{"compound": "CuSbSe", "space_group": "Pnma", "method": "PET-OMAD-S (machine-learned potential)", "polycrystalline shear modulus in the Voigt-Reuss-Hill approximation [GPa]": 21.27, "E_Hill [GPa]": 56.69, "polycrystalline Poisson's ratio ν (Hill average)": 0.332, "vL (polycrystal) [km/s]": 3.736, "transverse wave speed cT in a polycrystalline solid [km/s]": 1.872, "Debye temperature ΘD from the average sound velocity [K]": 216.4}
{"compound": "tetragonal B2CS", "space_group": "I-42d", "method": "MACE-MPA-0 (machine-learned potential)", "polycrystalline shear modulus in the Voigt-Reuss-Hill approximation [GPa]": 123.2, "E_Hill [GPa]": 307.1, "elastic stiffness constant C11 [GPa]": 321.2, "elastic stiffness constant C12 [GPa]": 121.5, "elastic stiffness constant C13 [GPa]": 151.9, "elastic stiffness constant C33 [GPa]": 327.0}
{"compound": "Na3PSe4", "space_group": "Pmn21", "method": "PET-MAD-S 1.6 (machine-learned potential)", "polycrystalline shear modulus in the Voigt-Reuss-Hill approximation [GPa]": 4.48, "E_Hill [GPa]": 12.57, "polycrystalline Poisson's ratio ν (Hill average)": 0.403, "vL (polycrystal) [km/s]": 3.090, "transverse wave speed cT in a polycrystalline solid [km/s]": 1.243, "Debye temperature ΘD from the average sound velocity [K]": 135.2}
{"compound": "orthorhombic CdGePBi", "space_group": "I2_12_12_1", "method": "DFT (LDA)", "polycrystalline shear modulus in the Voigt-Reuss-Hill approximation [GPa]": 22.75, "E_Hill [GPa]": 59.92, "polycrystalline Poisson's ratio ν (Hill average)": 0.317, "vL (polycrystal) [km/s]": 3.575, "transverse wave speed cT in a polycrystalline solid [km/s]": 1.852, "Debye temperature ΘD from the average sound velocity [K]": 206.8}